Calculated properties

Compound & Space group & Theory & Result \\
\hline
C11H8O4 & P-1 & r²SCAN+rVV10 & elastic constant (C24) 6.2 GPa; elastic constant (C25) 3.8 GPa; elastic constant (C26) 4.7 GPa; elastic constant (C34) -2.1 GPa; elastic constant (C35) -1.9 GPa; elastic constant (C36) 5.3 GPa \\
potassium ytterbium selenide (KYbSe$_{2}$) & R$\bar{3}$m & r²SCAN+rVV10 & sizes of spin moments (with spin-orbit coupling, Yb) 0.61 μB \\